Calculated properties

Task: estimate the r²SCAN with semicore states result for an In atom (bonded to 5 O at 2.09 to 2.13 Å) in amorphous InGaZnO4 of low density (5.53 g/cm³) (defect-free, quenched sample 2) (remark: such values missed their lab check, which had only other elements; a learned potential made the glass).
Answer: quadrupole coupling constant C_Q of ¹¹⁵In 224 MHz

Task: estimate the transition-state theory on ωB97M-V//r²SCAN+rVV10 result for the reaction O-Ta(NMe2)4* + H2O → O-Ta(NMe2)3(OH)* + HNMe2 (co-reactant's ligand exchange; following O-H* + Ta(NMe2)5 → O-Ta(NMe2)4* + HNMe2; the grafted Ta is bonded to one O of the surface) on α-cristobalite SiO2(101) terminated by 4.9 non-geminal single silanol groups per nm² (lateral cell area of 1.63 nm²) (remark: r2SCAN+rVV10 missed its lab check on barriers).
Answer: lg(k/s⁻¹), adsorbed state → TS, at 400 °C 10.4